Q: What does r2SCAN give for Re2BeSi3 (P3112)?
A: The net magnetization is 0.00 μ_B/atom.

Q: What does r2SCAN give for tetragonal BaMoO₄?
A: The net magnetization is 0.00 μ_B/atom.

Task: estimate the r2SCAN+U result for CoGeF₈ (Imm2, No. 44).
Answer: net magnetization 0.00 μ_B/atom

Q: What does PBE give for TmPt4In (F-43m) (remark: 4f moments left out)?
A: The net magnetization is 0.00 μ_B/atom.

Q: What does r2SCAN give for Sr3Ga5 (P-62m)?
A: The net magnetization is 0.00 μ_B/atom.

Task: estimate the r2SCAN result for TlAl₂ClF₆ (P4bm, No. 100).
Answer: net magnetization 0.00 μ_B/atom

Task: estimate the r2SCAN+rVV10 result for Li2MnSe2 (P-42m).
Answer: net magnetization 0.00 μ_B/atom

Task: estimate the PBE result for LiHfPd2Sb2 (I-42d).
Answer: net magnetization 0.00 μ_B/atom

Task: estimate the r2SCAN result for AlBO₃ (C2/c, No. 15).
Answer: net magnetization 0.00 μ_B/atom

Q: What does r2SCAN+rVV10 give for BiThTe (P4/nmm, No. 129)?
A: The net magnetization is 0.00 μ_B/atom.

Q: What does r2SCAN+U give for Cr2VO6 (P21/c)?
A: The net magnetization is 0.56 μ_B/atom.

Q: What does r2SCAN give for Mn₂PtGa (P4/mmm, No. 123)?
A: The net magnetization is 0.00 μ_B/atom.

Q: What does r2SCAN give for KTi₂F₇ (I4/mmm, No. 139)?
A: The net magnetization is 0.00 μ_B/atom.

Q: What does r2SCAN give for Hf2Pd2Tl (P4/mbm)?
A: The net magnetization is 0.00 μ_B/atom.

Q: What does r2SCAN give for MnBr₂ (P3̄1m, No. 162)?
A: The net magnetization is 0.56 μ_B/atom.

Q: What does r2SCAN+rVV10 give for antiperovskite Lu3InN (Pm-3m)?
A: The net magnetization is 0.00 μ_B/atom.

Q: What does r2SCAN+U give for AgCuMnO₄ (P2/m, No. 10) (remark: the magnetic order is undecided)?
A: The net magnetization is 0.00 μ_B/atom.

Task: estimate the r2SCAN result for NaLiThN₂ (P3̄m1, No. 164).
Answer: net magnetization 0.00 μ_B/atom

Q: What does r2SCAN give for Re₆BeB₂ (Pbcn, No. 60)?
A: The net magnetization is 0.00 μ_B/atom.

Q: What does r2SCAN give for Sr₂H₃I (P3̄m1, No. 164)?
A: The net magnetization is 0.00 μ_B/atom.

Q: What does r2SCAN give for Ti₅PdSb₂ (P4̄m2, No. 115)?
A: The net magnetization is 0.00 μ_B/atom.

Q: What does HSE06 give for CaGa₂O(BO₃)₂ (R32, No. 155)?
A: The net magnetization is 0.00 μ_B/atom.

Q: What does r2SCAN give for RbAg₃Te₂ (C2/m, No. 12)?
A: The net magnetization is 0.00 μ_B/atom.

Task: estimate the r2SCAN result for CsRb₄AgAu₄ (P4/mmm, No. 123).
Answer: net magnetization 0.00 μ_B/atom